Calculated properties

AlNi2CaAs in I-4m2, no. 119 by DFT-HSE06 → theoretical band-gap energy 0.0 eV
AlHf5C2 in P-6m2, no. 187 by DFT-HSE06 → theoretical band-gap energy 0.0 eV
C30H18 in C2/c, at 4 GPa by HSE06+D3 → theoretical band-gap energy 1.5 eV
GaAs5Se6Te3 in P3m1, +3% biaxial strain in the (0001) plane, other dimensions held by evGW0@r2SCAN → theoretical band-gap energy 0.6 eV
ordered Ta0.5Nb0.5B2 in Immm, no. 71 by r2SCAN+SOC → theoretical band-gap energy 0.0 eV
BeHg3STe3 in Amm2 by SCAN → theoretical band-gap energy 0.0 eV
FeRb2F5 in P4/mmm, no. 123 by DFT-HSE06 → theoretical band-gap energy 4.8 eV
B5P2AsSb2 in P1, no. 1, P1 ordered phase, 67% dissimilar pairs by DD-RSH-CAM → theoretical band-gap energy 1.5 eV
strontium molybdenum trioxide in Imma, no. 74, uniaxial [001] strain of +1.5% by DFT-HSE06 (remark: doubtful) → theoretical band-gap energy 0.0 eV
AuAlSiO4 in I-4 by DFT-HSE06 → theoretical band-gap energy 2.1 eV
C5H5N3Te in P-1, no. 2 by HSE06+D3 → theoretical band-gap energy 2.0 eV
SnTi2PbO6 in Fm-3m, no. 225, P = 4 GPa by WC → theoretical band-gap energy 1.2 eV